With B3LYP-D4/C-PCM with 12 explicit outer waters, we obtain for aqueous [In(C2H7NO)(OH)(H2O)3]²⁺ (octahedral, singlet, ligand bound by 1 alcohol OH and 1 amine N, protonated at coordinated alcohol O; ligand, in any protonation state: ethanolamine) (remark: a species may have a lower form) an average In–N(amino) bond distance of 2.240 angstrom, a mean bond length from In to the ligand's alcohol OH of 2.267 Å, an average In–OH bond length of 2.103 angstrom, a d_avg(In–OH₂) of 2.237 angstrom, a number of hydrogen bonds accepted from the solute by outer-shell water molecules of 10 and a count of accepted hydrogen bonds from outer-sphere water of 4.

Calculations on [In(C₄H₁₃N₃)(H₂O)₃]3+ (solvent: water) (octahedral, singlet, ligand bound by 3 amine N; ligand, in any protonation state: diethylenetriamine) with B3LYP-D4/C-PCM with 12 explicit outer waters yield an average In–N(amino) bond distance of 2.274 angstrom, a d_avg(In–OH₂) of 2.227 angstrom, a number of hydrogen bonds accepted from the solute by outer-shell water molecules of 9 and a count of accepted hydrogen bonds from outer-sphere water of 3.

With B3LYP-D4/C-PCM with 12 explicit outer waters, we obtain for [In(CH₅N)(H₂O)₅]3+ (solvent: water) (octahedral, singlet, ligand bound by 1 amine N; ligand, in any protonation state: methylamine) an average In–N(amino) bond distance of 2.236 angstrom, a d_avg(In–OH₂) of 2.213 angstrom, a number of hydrogen bonds accepted from the solute by outer-shell water molecules of 10 and a count of accepted hydrogen bonds from outer-sphere water of 2.